First-principles data

CsNi2Sn6 [#127] | PBE | ρ 6.37 g/cm^3 | E_coh 3.42 eV atom⁻¹ | total density of states (TDOS) at E_F 0.48 per eV per atom
Pb2LaF7 [#44] | r2SCAN | ρ 7.24 g/cm^3 | E_hull (compound itself excluded from the hull) 48 meV atom⁻¹
Ag3PO4 [C2/c] | r2SCAN | ρ 6.28 g/cm^3 | E_coh 4.15 eV atom⁻¹ [experiment: Ag3PO4 (P-43n): density = 6.37 g/cm³]
strontium titanium oxide (SrTiO3) [#63] | r2SCAN+rVV10 | ρ 4.98 g/cm^3 | E_hull (compound itself excluded from the hull) 82 meV atom⁻¹ | E_coh 6.53 eV atom⁻¹ [experiment: SrTiO3 (Pm-3m): density = 5.1 g/cm³]
LiY2Ru [#225] | r2SCAN+rVV10 | ρ 5.71 g/cm^3 | E_hull (compound itself excluded from the hull) 6 meV atom⁻¹ | E_coh 4.47 eV atom⁻¹ | total density of states (TDOS) at E_F 0.63 per eV per atom
TlIF4 [#83] | vdW-DF-cx | ρ 4.98 g/cm^3 | E_hull (compound itself excluded from the hull) 33 meV atom⁻¹
orthorhombic Naples yellow [#46] | r2SCAN | ρ 8.24 g/cm^3 | E_hull (compound itself excluded from the hull) 3 meV atom⁻¹ | E_coh 4.29 eV atom⁻¹
Pa3Ir [Pm-3m] | PBE | ρ 16.28 g/cm^3 | E_hull (compound itself excluded from the hull) 390 meV atom⁻¹ | E_coh 7.10 eV atom⁻¹ | total density of states (TDOS) at E_F 2.60 per eV per atom
ReRhPd2Pt [#164] | r2SCAN | ρ 15.73 g/cm^3 | E_hull (compound itself excluded from the hull) 43 meV atom⁻¹ | E_coh 5.45 eV atom⁻¹ | total density of states (TDOS) at E_F 1.25 per eV per atom
ReSi2 [I4/mmm] | PBE | ρ 10.07 g/cm^3 | E_hull (compound itself excluded from the hull) 191 meV atom⁻¹ | E_coh 5.84 eV atom⁻¹ | total density of states (TDOS) at E_F 0.43 per eV per atom [experiment: density = 10.71 g/cm³ (tetragonal, MoSi2 type)]
trimagnesium diborate (Mg3(BO3)2) [#58] | PBEsol | ρ 3.09 g/cm^3 [experiment: density = 3.1 g/cm³ (kotoite, natural mineral)]
1T-silicon(IV) sulfide [#164] | r2SCAN | ρ 2.63 g/cm^3 | E_hull (compound itself excluded from the hull) 132 meV atom⁻¹ | E_coh 4.15 eV atom⁻¹ [experiment: SiS2 (Ibam): cohesive energy = 4.21 eV per atom (heats of formation); SiS2 (orthorhombic, Ibam): density = 2.04 g/cm³]
ThZrN2 [#166] | r2SCAN | ρ 10.17 g/cm^3 | E_hull (compound itself excluded from the hull) 41 meV atom⁻¹ | E_coh 7.08 eV atom⁻¹ | total density of states (TDOS) at E_F 0.31 per eV per atom
Na3AlBr6 [#148] | r2SCAN+rVV10 | ρ 3.54 g/cm^3 | E_hull (compound itself excluded from the hull) 68 meV atom⁻¹ | E_coh 3.13 eV atom⁻¹
NaMgAlF6 [#149] | r2SCAN | ρ 2.94 g/cm^3 | E_hull (compound itself excluded from the hull) 10 meV atom⁻¹ | E_coh 4.97 eV atom⁻¹
Hf2ON2 [#45] | r2SCAN | ρ 10.48 g/cm^3 | E_hull (compound itself excluded from the hull) -19 meV atom⁻¹
TlYTe4 [#125] | r2SCAN+rVV10 | ρ 6.76 g/cm^3 | E_hull (compound itself excluded from the hull) 8 meV atom⁻¹ | E_coh 3.61 eV atom⁻¹
LiLu2Pd [#225] | r2SCAN | ρ 9.30 g/cm^3 | E_coh 4.02 eV atom⁻¹ | total density of states (TDOS) at E_F 0.788 per eV per atom
indium antimonate (InSbO4) [#14] | r2SCAN+rVV10 | ρ 6.86 g/cm^3 | E_coh 4.60 eV atom⁻¹ [experiment: InSbO4 (tetragonal, P42/mnm): density = 6.89 g/cm³ (calculated from lattice parameters)]
Sr2SnF6 [P-1] | r2SCAN+rVV10 | ρ 4.68 g/cm^3 | E_hull (compound itself excluded from the hull) 12 meV atom⁻¹ | E_coh 5.07 eV atom⁻¹
KBaPt2 [#59] | PBE | ρ 7.44 g/cm^3 | E_coh 3.91 eV atom⁻¹ | total density of states (TDOS) at E_F 0.37 per eV per atom
ilmenite cadmium titanium oxide [#148] | r2SCAN | ρ 5.85 g/cm^3 | E_coh 5.40 eV atom⁻¹ [experiment: density = 5.8 g/cm³ (ilmenite)]
Th2ZnP2O2 [P-4m2] | r2SCAN+rVV10 | ρ 8.24 g/cm^3 | E_hull (compound itself excluded from the hull) -13 meV atom⁻¹ | E_coh 6.32 eV atom⁻¹
Li4Re4O7SeF14 [Pma2], no spin | r2SCAN+rVV10 | ρ 4.97 g/cm^3 | E_coh 4.65 eV atom⁻¹
Re3Se4Cl [#2] | r2SCAN+rVV10 | ρ 8.49 g/cm^3 | E_hull (compound itself excluded from the hull) -35 meV atom⁻¹ | E_coh 5.09 eV atom⁻¹
AcMg3 [#225] | PBE | ρ 4.33 g/cm^3 | E_coh 2.10 eV atom⁻¹ | total density of states (TDOS) at E_F 0.58 per eV per atom
K2AgYBr6 [#14] | r2SCAN+rVV10 | ρ 4.02 g/cm^3 | E_hull (compound itself excluded from the hull) 17 meV atom⁻¹ | E_coh 3.58 eV atom⁻¹
Li2Ba2Ta3O10 [#139], spin polarization neglected | r2SCAN | ρ 7.72 g/cm^3 | E_coh 6.57 eV atom⁻¹ | total density of states (TDOS) at E_F 0.217 per eV per atom
LaOsGe2 [P21/m] | r2SCAN | ρ 9.42 g/cm^3 | E_hull (compound itself excluded from the hull) -6 meV atom⁻¹ | E_coh 5.54 eV atom⁻¹ | total density of states (TDOS) at E_F 0.32 per eV per atom
RbPmF4 [#123] | r2SCAN | ρ 4.92 g/cm^3 | E_hull (compound itself excluded from the hull) 34 meV atom⁻¹
RbPd2P2 [#65] | r2SCAN | ρ 5.24 g/cm^3 | E_coh 3.64 eV atom⁻¹ | total density of states (TDOS) at E_F 0.362 per eV per atom
Ca2LaMg4Ge4 [Immm] | r2SCAN | ρ 4.03 g/cm^3 | E_hull (compound itself excluded from the hull) 30 meV atom⁻¹ | E_coh 3.39 eV atom⁻¹ | total density of states (TDOS) at E_F 0.24 per eV per atom